DFT results

an O vacancy holding one H in amorphous In2O3, mean over sites by DD-PBE0 (remark: a learned potential made the glass; not checked against measurements; only 7 of 21 sites gave a value; leaves out sites that trap nothing, so probably too deep for the whole film; some of its traps are shallow in r2SCAN, and may ionise in a larger cell) -> transition level below conduction band (+1/-1) -0.87 eV, transition level below conduction band (+1/-1, after any downhill hop at each charge) -1.13 eV
gas-phase ion-pair formation e⁻ + AuMe(PF3) → AuMe⁺ + PF3⁻ + e⁻ by ωB97M-V//ωB97X-D3(BJ) (remark: not checked against measurements) -> thermochemical threshold energy at 0 K 11.00 eV
aqueous conversion of [InCl5(H2O)]²⁻ (octahedral, singlet) to [InCl5]²⁻ (trigonal bipyramidal, singlet), balanced by liquid water by ωB97M-V/SMD//B3LYP-D4 with 12 explicit outer waters and a learned potential's vibrations (remark: not checked against measurements; unsure by about 10 kJ/mol) -> standard Gibbs energy change at 25 °C 14.0 kJ/mol
single gas-phase pair of neutral Al and Ge atoms, lowest electronic state found by scalar-relativistic r²SCAN -> highest occupied orbital energy (0.2 Å apart) -4.27 eV, highest occupied orbital energy (0.25 Å apart) -3.65 eV, highest occupied orbital energy (0.3 Å apart) -3.07 eV, highest occupied orbital energy (0.35 Å apart) -2.58 eV, highest occupied orbital energy (0.4 Å apart) -2.54 eV, highest occupied orbital energy (0.45 Å apart) -2.95 eV
BAs (F-43m), slip by 1/2[110] on (001), between atomic planes 1.20 Å apart by r2SCAN (remark: not checked against measurements) -> unstable stacking fault energy (relaxed only along the normal) 5020 mJ/m², fraction of the slip at the energy's maximum (relaxed only along the normal) 0.5, greatest restoring stress (relaxed only along the normal) 58.90 GPa
loss of one H atom from adsorbed CH₃C(CH₂)CH₃ to the surface, forming CH₃C(CH)CH₃* and H*, on Al-terminated Al₃Ti(110) by optB88-vdW//rev-vdW-DF2 (remark: the same calculation in rev-vdW-DF2 missed its lab check; the surface itself rearranges) -> activation barrier from the adsorbed reactant 1.14 eV, energy of the transition state relative to the gas-phase reactant 0.56 eV
gaseous cyclo[CH(CH(CH3)2)CH2CH2CH(CH3)CH2CH2], 10 Pa in 100 Pa of N2 by unimolecular rate theory on CCSD(T)//PBE0-D3(BJ) (remark: the same calculation in ωB97M-V missed its lab check on main-group rates; faster routes may be missing) -> log10 of an upper bound on the total one-step unimolecular decomposition rate in s⁻¹ (100 °C) -27.7, log10 of an upper bound on the total one-step unimolecular decomposition rate in s⁻¹ (200 °C) -17.3, log10 of an upper bound on the total one-step unimolecular decomposition rate in s⁻¹ (300 °C) -10.5, log10 of an upper bound on the total one-step unimolecular decomposition rate in s⁻¹ (400 °C) -5.7, temperature at which an upper bound on the total one-step unimolecular decomposition rate reaches 0.01 s⁻¹ 505 °C
amorphous In-Ga-Zn oxide (In:Ga:Zn = 2:1:2), In atom (neighbours O at 2.16, 2.16, 2.16, 2.18, 2.27 and 2.38 Å; nearest metal Ga at 2.97 Å; 2.6 Å from the defect) at interstitial H (charge +1; as a hydroxyl; nearest metals In at 2.6 Å, In at 2.7 Å, Zn at 2.7 Å, Zn at 2.8 Å and Zn at 3.0 Å) by r2SCAN (remark: such values missed their lab check, which had only other elements; a learned potential made the glass) -> quadrupole coupling C_Q of ¹¹⁵In -136 MHz, field-gradient asymmetry η 0.73
pristine Rh(111), S atom (bonded to 2 H, and to 2 Rh of the surface) of intact adsorbed H2S, coverage 1.01 per nm² by RPBE ΔSCF on r²SCAN+rVV10 geometries (remark: not checked against measurements; at best metastable, as a reacted form is lower) -> core-level S 2p3/2 binding-energy shift (relative to S bonded to 2 H in gaseous H2S, after adding the adsorbate-free surface's work function) -1.08 eV
wurtzite CoO(0001) with 5.7 bridging OH per nm² (a model of native cobalt oxide), reaction MoCl5 → MoCl4* + Cl* at a full inhibitor layer of aniline (bound by aniline + OH* → C6H6N* + H2O; 3.6 per nm²), 1.40 nm² cell, gas at 10 Pa by transition-state theory on r²SCAN+rVV10 (remark: not checked against measurements; from a constrained structure, not a true saddle; its electronic state is in doubt; the adsorbed precursor is ionized, so this holds only at about one per cell; the rate leaves out the wait in a deeper state, so may be far too fast; the top may be a constrained point on the way into the layer; with estimated vibrations) -> Arrhenius activation energy of the reaction from the adsorbed state (400 °C) 0.56 eV, log10 of the prefactor of the reaction from the adsorbed state in s⁻¹ (400 °C) 12.5, log10 of the rate constant of the reaction from the adsorbed state in s⁻¹ (400 °C) 8.3, log10 of the forward rate per site in s⁻¹, ignoring the reverse reaction (400 °C) 4.1
bare TiN(100) surface, MoO2Cl2 adsorbed on a full inhibitor layer of hexanethiol (bound by HexSH → C6H13S* + ½ H2; 5.6 per nm²), less one molecule per cell,, 1.78 nm² cell by r²SCAN+rVV10 -> shortest distance from the molecule's Mo to an inhibitor's S 2.43 Å, shortest distance from the molecule's O to the surface's Ti 1.87 Å, height of the precursor's Mo above the undisturbed layer's top heavy atom -6.8 Å, net Bader charge of the adsorbed molecule -1.25 e
water-solvated [ZrCl₃(OH)(H₂O)₂] complex, octahedral, singlet by ωB97M-V/SMD//B3LYP-D4 with 12 explicit outer waters -> total intrinsic atomic orbital charge on the outer waters 0.38 e
reaction Ru(EtCp)(dmpd)* → Ru(cyclo[C(CH2CH2)CHCHCHCH])(dmpd)* + H* on Ru(10-11), dmpd: 2,4-dimethylpentadienyl by optB88-vdW//rev-vdW-DF2 (remark: the same calculation in rev-vdW-DF2 missed its lab check) -> activation barrier from the adsorbed reactant 0.99 eV, energy of the transition state relative to the gas-phase reactant -0.75 eV
splitting of Al(C₂H₅)₂Cl* into Al(C₂H₅)Cl* + C₂H₅* on the mixed aluminum/rhodium-terminated RhAl(110) surface by harmonic transition-state theory on optB88-vdW//rev-vdW-DF2 (remark: the same calculation in rev-vdW-DF2 missed its lab check on barriers) -> log10 of the forward rate constant in s⁻¹ (200 °C) 10.0, log10 of the forward rate constant in s⁻¹ (300 °C) 10.6, log10 of the forward rate constant in s⁻¹ (400 °C) 10.9, log10 of the backward rate constant in s⁻¹ (300 °C, per site at unit coverages) 7.9, log10 of the reaction probability per collision from the gas (300 °C) 0.0
the asymmetric 61.9° grain boundary (1 -5 5)/(-7 -1 1) (Σ17) in bcc W by r²SCAN + Landauer transport (remark: this method missed its lab check; a lower structure may exist) -> specific resistance 1.62 fΩ m², mean electron reflection probability (incident from the (1 -5 5) grain) 56.3 %, mean electron reflection probability (incident from the (-7 -1 1) grain) 59.4 %, Landauer conductance per area 0.3569 ×10¹⁵ S/m²
Pd₂Si (P6̄2m), isolated 0.65 nm thick (112̄0) slab, 10 atomic layers, unlike faces with the top one Pd-terminated and cut 0.44 Å above the next Pd layer, 300 K, current along [0001] by RPBE on rescaled r²SCAN geometries (remark: not checked against measurements) -> ballistic conductance per width 4.66 G₀/nm, ballistic conductance per cross-sectional area 0.550 ×10¹⁵ S/m², ratio to the bulk's ballistic conductance per area 1.16, ratio to the bulk's conductivity (at the same constant relaxation time) 0.821
polar Pca2₁ phase of ZrO₂ with 6.25 cat.% Yb and compensating vacancies on 1.56% of O sites, stress-free, one quasi-random Zr30Yb2O63 cell, uniform polarization reversal through the tetragonal structure by r2SCAN (remark: not checked against measurements) -> switching barrier 29.9 meV per formula unit, energy of the reversed state relative to the start, with the dopants left in place 9.9 meV per formula unit, spontaneous polarization (half the charge switched along c) 46.9 μC/cm²
the gas-phase dissociation Cr(acac)2 → Cr(acac) + acac, acac: acetylacetonato by r²SCAN-D4//ωB97X-D3(BJ) (remark: not checked against measurements) -> bond dissociation energy at 0 K 5.42 eV
hydrogen-free a-SiOC containing 9 at.% carbon (Si₄₂C₁₀O₆₄ cell), reaction Si-O + H2 → Si-H + H-O of one molecule with one Si-O bond, at one 1.61 Å bond picked as typical, with the attacked Si bonded to 4 O, and the leaving O to 2 Si at an angle of 121° to the bond, in the product by r²SCAN+rVV10 (remark: the glass is a bond-switching model; the attacked bond doesn't fully break) -> distance from the attacked Si to the leaving O 1.91 Å, distance from the attacked Si to the molecule's attacking H 1.48 Å, distance from the molecule's attacking H to the transferred H 2.12 Å, distance from the leaving O to the transferred H 0.98 Å
sinoite (N₂OSi₂), substitutional Mg impurity at the Si site by r2SCAN (remark: this charge state isn't settled) -> Bader charge of the Mg atom (defect charge +4) 1.75 e, Bader charge of the Mg atom (defect charge +2) 1.75 e, Bader charge of the Mg atom (defect charge 0) 1.72 e, Bader charge of the Mg atom (defect charge -2) 1.72 e
wurtzite Al₀.₆₇Sc₀.₃₃N with substitutional Mg (2.08% of cations) and substitutional O (2.08% of anions), stress-free, one quasi-random Al31Sc16MgN47O cell by LDA -> static permittivity perpendicular to c (at fixed strain) 9.75, static permittivity along c (at fixed strain) 14.01
a-Si₃N₄ surface bearing 4.3 NH₂ groups and 4.3 NH groups per nm², reaction N-H* + Hf(NMe2)4 → N-Hf(NMe2)3* + HNMe2 (Hf(NMe2)4 = tetrakis(dimethylamido)hafnium) at a full inhibitor layer of 1,2,4-triazole (bound by triazole + NH2* → C2H2N3* + NH3; 3.4 per nm²), 1.16 nm² cell, gas at 10 Pa by transition-state theory on ωB97M-V//r²SCAN+rVV10 (remark: not checked against measurements; its edge-sharing tetrahedra may be unusually reactive; no saddle was found; one patch of a glass that a learned potential made; the products lie above the transition state; the slab has a lower form; with estimated vibrations) -> log10 of the reaction probability per collision (250 °C) -8.4
post-reaction complex of the ligand exchange NbI₅ + AlH(CH₃)₂ → NbHI₄ + Al(CH₃)₂I in the gas phase, singlet by ωB97X-D3(BJ) -> Nb-I distance (bond that the reaction breaks) 2.81 Å, Nb-I Mayer bond order (bond that the reaction breaks) 0.81, Al-H distance (bond that the reaction breaks) 2.82 Å, Al-H Mayer bond order (bond that the reaction breaks) 0.00, Nb-H distance (bond that the reaction forms) 1.69 Å, Nb-H Mayer bond order (bond that the reaction forms) 0.86
monoclinic Ga₂O₃, substitutional N impurity at the O site, on the O site with 3 Ga neighbours at a mean 1.91 Å, net spin 0 μB at charge +3 and 1 μB at charge +2, in a metastable form at charge +3 by r2SCAN (remark: one charge is never the lowest (negative U); a lower electronic state was found; one charge would lose its carrier to a band; such values missed their lab check) -> effective phonon energy (charge +3, along the +3/+2 configuration coordinate) 31 meV, relaxation energy (charge +2, from the geometry of charge +3) 1.34 eV, Huang Rhys factor (charge +2, from the geometry of charge +3) 35, effective phonon energy (charge +2, along the +3/+2 configuration coordinate) 33 meV, emission width at 0 K (electron capture at charge +3) 0.58 eV